DFT results

BaPbV₂O₇ (Cc) by r2SCAN+rVV10 => shear modulus of elasticity 14 GPa, modulus of elasticity in tension 39 GPa
TiGe₇O₁₆ (Fmmm) by DFT (r2SCAN) => shear modulus of elasticity 143 GPa, modulus of elasticity in tension 361 GPa
LaPt (Cmcm) by DFT (r2SCAN) => shear modulus of elasticity 21 GPa, modulus of elasticity in tension 59 GPa
CdSnP₂ (Pna2₁) by DFT (r2SCAN) => shear modulus of elasticity 31 GPa, modulus of elasticity in tension 80 GPa
Fe₇Ga₄Al₂₀ (Pm3̄) by DFT (r2SCAN) => shear modulus of elasticity 75 GPa, modulus of elasticity in tension 189 GPa
AlSnAsO₆ (P312) by DFT (r2SCAN) => shear modulus of elasticity 136 GPa, modulus of elasticity in tension 339 GPa
LuAl3S6 (R3) by DFT (r2SCAN) => shear modulus of elasticity 45 GPa, modulus of elasticity in tension 115 GPa
NiSc₅N₄ (P6₃/mmc) by DFT (r2SCAN) => shear modulus of elasticity 104 GPa, modulus of elasticity in tension 259 GPa
WAs₂Te₂ (P3m1) by r2SCAN+rVV10 => shear modulus of elasticity 21 GPa, modulus of elasticity in tension 53 GPa
Ho₃Mn₂Ni₇ (R3̄m) by DFT (r2SCAN) => shear modulus of elasticity 58 GPa, modulus of elasticity in tension 151 GPa
WSb₂O₆ (P1̄) by DFT (r2SCAN) => shear modulus of elasticity 35 GPa, modulus of elasticity in tension 87 GPa
Ta₃WO (P4/mmm) by DFT (r2SCAN) => shear modulus of elasticity 70 GPa, modulus of elasticity in tension 192 GPa
ordered Ga₁.₅Al₁.₅O₄ (Cm) by DFT (r2SCAN) => shear modulus of elasticity 62 GPa
NaNi₄O₅ (R3̄m) by DFT (r2SCAN) => shear modulus of elasticity 83 GPa, modulus of elasticity in tension 214 GPa
NbCuGaAl (Pmmm) by DFT (r2SCAN) => shear modulus of elasticity 92 GPa, modulus of elasticity in tension 229 GPa
InBi₃ (R3̄m) by r2SCAN+rVV10 => shear modulus of elasticity 18 GPa, modulus of elasticity in tension 48 GPa
Tm19S24 (C2/m) by DFT (r2SCAN) => shear modulus of elasticity 47 GPa, modulus of elasticity in tension 116 GPa
LuBiCl6 (C2) by DFT (PBEsol) => shear modulus of elasticity 3 GPa, modulus of elasticity in tension 7 GPa
Ta₄OsBeSi₂ (I4/mcm) by DFT (PBEsol) => shear modulus of elasticity 123 GPa, modulus of elasticity in tension 314 GPa
TlNbO₂F₂ (Pc) by r2SCAN+rVV10 => shear modulus of elasticity 23 GPa, modulus of elasticity in tension 61 GPa
LaCu₇O₁₂ (Im3̄) by r2SCAN+U => shear modulus of elasticity 96 GPa, modulus of elasticity in tension 249 GPa
LuAgMg₂S₄ (Cmmm) by r2SCAN+rVV10 => shear modulus of elasticity 38 GPa, modulus of elasticity in tension 99 GPa
BiPtSe (P213) by r2SCAN+rVV10 => shear modulus of elasticity 37 GPa, modulus of elasticity in tension 101 GPa
AsP (Pnma) by r2SCAN+D4 => shear modulus of elasticity 23 GPa, modulus of elasticity in tension 55 GPa